First-principles data

When a Ga atom (neighbours O at 1.81, 1.82 and 1.83 Å; H at 1.68 Å; nearest metal Ga at 2.96 Å; 1.68 Å from the defect) at an O vacancy holding one H (charge +1; as H on metal; the missing O was bonded to 3 Ga; nearest metals Ga at 1.9 Å, Ga at 1.9 Å, Ga at 2.2 Å, Ga at 3.2 Å and Ga at 3.4 Å) in Ga$_{2}$O$_{3}$ in the amorphous phase is calculated with LAK ΔSCF on r²SCAN geometries (remark: not checked against measurements; a learned potential made the glass; without the cell's charged background, about 0.2 eV higher per unit of positive charge), the ΔBE(Ga 2p) relative to the Ga mean in the defect-free film is 0.15 eV.

We ran HSE06 ΔSCF on r²SCAN geometries on a Ga atom (with a share of the trapped electrons; neighbours O at 1.87, 1.91 and 1.95 Å; nearest metal In at 2.63 Å; 1.64 Å from the defect) at an O vacancy with one H 4.0 Å away (charge -1; as H on metal; the missing O was bonded to 2 In and 2 Zn; the metals nearest to the vacant site are Ga at 1.6 Å, In at 1.6 Å, Zn at 2.1 Å, Ga at 3.2 Å and Zn at 3.4 Å) in amorphous In-Ga-Zn oxide (In:Ga:Zn = 3:1:1) (remark: not checked against measurements; a learned potential made the glass; it may ionize in a larger cell; metals trap two of the electrons, and in HSE06 such forms are almost never as stable as charge +1; without the cell's charged background, about 0.2 eV higher per unit of positive charge) and found that its ΔBE(Ga 2p) relative to the Ga mean in the defect-free film is -0.41 eV.

When a Ga atom (neighbours O at 1.90, 1.98, 1.99, 2.03, 2.05 and 2.11 Å; nearest metal In at 3.04 Å; 2.22 Å from the defect) at interstitial H (charge +1; as a hydroxyl; nearest metals Ga at 2.2 Å, In at 2.6 Å, In at 3.0 Å, Ga at 3.1 Å and In at 3.2 Å) in In-Ga-O in the amorphous phase (In:Ga at. ratio 3:1) is calculated with HSE06 ΔSCF on r²SCAN geometries (remark: not checked against measurements; a learned potential made the glass; without the cell's charged background, about 0.2 eV higher per unit of positive charge), the ΔBE(Ga 2p) relative to the Ga mean in the defect-free film is 0.07 eV.

We ran LAK ΔSCF on r²SCAN geometries on a Ga atom (neighbours O at 1.85, 1.87 and 1.88 Å; H at 1.65 Å; nearest metal Zn at 2.97 Å; 1.65 Å from the defect) at an O vacancy holding two H (charge +2; as one H on metal and a hydroxyl; the missing O was bonded to 1 Ga and 3 Zn; nearest metals Ga at 1.7 Å, Zn at 2.1 Å, Zn at 2.3 Å, Zn at 2.9 Å and Ga at 3.4 Å) in amorphous Ga-Zn oxide (Ga:Zn = 1:2) (remark: not checked against measurements; a learned potential made the glass; without the cell's charged background, about 0.2 eV higher per unit of positive charge) and found that its ΔBE(Ga 2p) relative to the Ga mean in the defect-free film is 0.64 eV.

When a Ga atom (with a share of the trapped electrons; neighbours O at 1.92, 1.95, 2.00 and 2.01 Å; nearest metal Ga at 2.53 Å; 1.65 Å from the defect) at an O vacancy (charge 0; the missing O was bonded to 3 Ga; nearest metals Ga at 1.5 Å, Ga at 1.6 Å, Ga at 2.3 Å, Ga at 3.4 Å and Ga at 3.4 Å) in Ga-Zn-O in the amorphous phase (Ga:Zn at. ratio 5:1) is calculated with HSE06 ΔSCF on r²SCAN geometries (remark: not checked against measurements; a learned potential made the glass), the ΔBE(Ga 2p) relative to the Ga mean in the defect-free film is -0.61 eV.

When Ga on Al's site next to Zn on Al's site in wurtzite AlN (P63mc) (charge -1, atom: Ga with 4 N at 1.91 to 1.96 Å, part of the defect) is calculated with r²SCAN ΔSCF (remark: such values missed their lab check, which had only other elements), the ΔE$_{B}$(Ga 2p) relative to Ga_Al (q = 0) is -0.61 eV, the Ga 2p BE shift due to initial-state effects, relative to the Ga-on-Al defect at q = 0 is -0.60 eV and the final-state contribution to the Ga 2p core-level shift relative to Ga on the Al site in charge state 0 is -0.01 eV.

When a Ga atom (with a share of the trapped electrons; neighbours O at 1.87, 1.91 and 1.98 Å; nearest metal In at 2.68 Å; 1.53 Å from the defect) at an O vacancy (charge 0; the missing O was bonded to 2 In, 1 Ga and 1 Zn; nearest metals Ga at 1.5 Å, In at 2.1 Å, In at 2.6 Å, Zn at 2.9 Å and Zn at 3.0 Å) in amorphous indium gallium zinc oxide with an atomic ratio of In:Ga:Zn = 3:2:1 is calculated with LAK ΔSCF on r²SCAN geometries (remark: not checked against measurements; a learned potential made the glass), the ΔBE(Ga 2p) relative to the Ga mean in the defect-free film is -0.56 eV.

We ran HSE06 ΔSCF on r²SCAN geometries on the nearest metal to an H on metal at an O vacancy holding one H (charge -1; with two electrons trapped on metals) in amorphous indium gallium zinc oxide with an atomic ratio of In:Ga:Zn = 1:3:6 (remark: not checked against measurements; a learned potential made the glass; without the cell's charged background, about 0.2 eV higher per unit of positive charge; most sites may ionize in a larger cell; most sites are probably less stable than at charge +1) and found that its Ga 2p XPS binding-energy shift from the element's average in the defect-free film (mean over 11 Ga-occupied sites) is 0.05 eV, its Ga 2p CLS (min. of 11 Ga sites, site BE minus average Ga BE in the defect-free film) is -0.38 eV and its Ga 2p core-level binding energy shift relative to the Ga average in the defect-free film (maximum over 11 sites where the atom is Ga) is 0.53 eV.

When a Ga atom (neighbours O at 1.84, 1.84 and 1.85 Å; H at 1.62 Å; nearest metal Ga at 3.11 Å; 1.62 Å from the defect) at an O vacancy holding one H (charge +1; as H on metal; the missing O was bonded to 1 In and 2 Ga; nearest metals Ga at 1.8 Å, In at 2.2 Å, Ga at 2.5 Å, Ga at 3.4 Å and Ga at 3.8 Å) in amorphous indium gallium zinc oxide with an atomic ratio of In:Ga:Zn = 2:3:1 is calculated with HSE06 ΔSCF on r²SCAN geometries (remark: not checked against measurements; a learned potential made the glass; without the cell's charged background, about 0.2 eV higher per unit of positive charge), the ΔBE(Ga 2p) relative to the Ga mean in the defect-free film is -0.20 eV.

We ran r²SCAN ΔSCF on a Ga atom (with a share of the trapped electrons; neighbours O at 1.90, 1.98 and 1.98 Å; nearest metal Zn at 2.42 Å; 1.75 Å from the defect) at an O vacancy with one H 2.2 Å away (charge -1; as H on metal; the missing O was bonded to 1 In, 1 Ga and 2 Zn; the metals nearest to the vacant site are Ga at 1.7 Å, Zn at 1.8 Å, Zn at 2.3 Å, In at 2.4 Å and Zn at 2.9 Å) in amorphous InGaZnO4 (cooled at 3 K/ps) (remark: not checked against measurements; a learned potential made the glass; metals trap two of the electrons, and in HSE06 such forms are almost never as stable as charge +1; without the cell's charged background, about 0.2 eV higher per unit of positive charge) and found that its ΔBE(Ga 2p) relative to the Ga mean in the defect-free film is -0.33 eV.

We ran r²SCAN ΔSCF on HSE06 geometries on a Ga atom (bonded to 1 O at 1.89 Å, 1 Cl at 2.26 Å and 2 As at 2.45 to 2.53 Å; bonded to the added Cl; 0.6 Å into the In0.5Ga0.5As from the interface) at a Ga dangling bond (backed by two As and one O) with added Cl (charge 0; 0.1 Å into the In0.5Ga0.5As from the interface) in a stack of Al2O3 on cation-terminated In0.5Ga0.5As(001) (remark: atoms' shifts narrowly missed their lab check; one small model of the interface; the alloy is an ordered stand-in) and found that its Ga 2p CLS vs. the same atom with the defect absent is 0.50 eV.

We ran HSE06 ΔSCF on r²SCAN geometries on a Ga atom (with a share of the trapped electrons; neighbours O at 1.89, 1.89 and 1.94 Å; nearest metal In at 2.81 Å; 1.58 Å from the defect) at an O vacancy with one H 2.5 Å away (charge -1; as H on metal; the missing O was bonded to 3 In and 1 Ga; the metals nearest to the vacant site are Ga at 1.6 Å, In at 2.1 Å, In at 2.2 Å, In at 2.4 Å and In at 3.6 Å) in amorphous indium gallium zinc oxide with an atomic ratio of In:Ga:Zn = 10:1:1 (remark: not checked against measurements; a learned potential made the glass; the structure isn't a minimum in HSE06; metals trap two of the electrons, and in HSE06 such forms are almost never as stable as charge +1; without the cell's charged background, about 0.2 eV higher per unit of positive charge) and found that its ΔBE(Ga 2p) relative to the Ga mean in the defect-free film is -0.45 eV.

When a substitutional Ga impurity at the Mg site complexed with a vacancy on the O sublattice in MgO (charge +1, atom: Ga with 5 O at 2.13 to 2.22 Å, part of the defect) is calculated with r²SCAN ΔSCF (remark: such values missed their lab check, which had only other elements), the ΔE$_{B}$(Ga 2p) relative to Ga_Mg (q = +1) is -0.64 eV, the Ga 2p BE shift due to initial-state effects, relative to the Ga-on-Mg defect at q = +1 is -0.09 eV and the final-state contribution to the Ga 2p core-level shift relative to Ga on the Mg site in charge state +1 is -0.55 eV.

We ran HSE06 ΔSCF on a Ga atom (bonded to 3 N at 1.97 to 2.07 Å and 1 Ga at 2.76 Å; 1.8 Å from the defect's centre; 4.1 Å into the GaN from the interface at the N face (000-1) of GaN) at an N vacancy (charge -1; 3.3 Å into the GaN from the interface at the N face (000-1) of GaN) in a stack of Si3N4 on the polar faces of GaN (remark: atoms' shifts narrowly missed their lab check; one small model of the interface) and found that its Ga 2p CLS vs. the same atom with the defect absent is -0.73 eV.

We ran HSE06 ΔSCF on r²SCAN geometries on a substitutional Te impurity at the As site complexed with an interstitial H atom in GaAs (charge 0, atom: Ga with 1 H at 1.62 Å and 3 As at 2.43 Å, 1.6 Å from the defect) (remark: such values missed their lab check, which had only other elements; one k-point can split like atoms by about 0.3 eV) and found that its Ga 2p core-level binding energy shift from the defect-free crystal is -0.47 eV.

We ran r²SCAN ΔSCF on a Ga atom (neighbours O at 1.82, 1.86 and 1.91 Å; H at 1.61 Å; nearest metal Ga at 3.06 Å; 1.61 Å from the defect) at an O vacancy with one H 3.6 Å away (charge -1; as H on metal; the missing O was bonded to 2 Ga and 1 Zn; the metals nearest to the vacant site are Ga at 1.5 Å, Ga at 1.6 Å, Zn at 2.1 Å, Ga at 3.2 Å and Ga at 3.2 Å) in amorphous Ga-Zn oxide (Ga:Zn = 2:1) (remark: not checked against measurements; a learned potential made the glass; metals trap two of the electrons; includes a lasting rearrangement of the glass; without the cell's charged background, about 0.2 eV higher per unit of positive charge) and found that its ΔBE(Ga 2p) relative to the Ga mean in the defect-free film is 0.18 eV.